oxygen vacancy with incorporated hydrogen near the interface between amorphous ZrO2 and the amorphous Al2O3 beneath it (a-ZrO2 side of interface 1, d = 0.6 Å) was studied in TASK (remark: one site in one model; the glass itself may hold the carrier; the same calculation in HSE06 missed its lab check), where its transition level above valence band of amorphous ZrO2 (0/-1) equals 4.46 eV.